DFT results

## SrO (P4/nmm)
MS2 results
remark: doubtful: it includes the strain energy of another functional's geometry
E − E(P63/mmc): 195.3 meV per atom